At the r²SCAN+rVV10 level, Sc substituting for Al at the coincidence interface of Al3Sc(111) with two sheets of graphene (a single antisite per 0.87 nm², commensurate at 3:16 surface unit cells, relative rotation 30°, graphene under 1.8% and 1.8% strain) (remark: not checked against measurements; an idealized interface, with no sites tried inside the graphene) shows a free-surface segregation energy from a substitutional site in bulk Al3Sc (negative if bound) (antisite atom on the graphene fracture surface) of 2.82 eV.